| Formula | Symmetry | Theory | Result |
|---|---|---|---|
| hexagonal Br$_2$HNp | P6$_3$/mmc | r2SCAN+rVV10 | computed VBM–CBM gap 1.40 eV |
| ZrPd5Pt2 | Pbam | r2SCAN meta-GGA | bare intraband plasma frequency ħω_p 3.54 eV; lowest principal unscreened plasma frequency 2.91 eV; position of the lowest plasmon resonance 21.47 eV; plasmonic quality factor −ε$_1$/ε$_2$ at 633 nm 0.37; solar absorptance at zero transmittance 34 %; light transmittance τ$_v$ of a 10 nm layer 17 % |